Formula, Symmetry, System, Functional, Remark, Result
RhGeTe, Pbca, iodine at the tellurium position (ITe), DD-RSH-CAM, further charges may be stable, transition level above valence band (+1/0) 0.50 eV; transition level below conduction band (+1/0) 0.00 eV
LuBi(BO3)2, R-3, lead at the bismuth position (PbBi), r2SCAN with HSE06 band edges, -, transition level above valence band (0/-1) 1.49 eV; transition level below conduction band (0/-1) 3.76 eV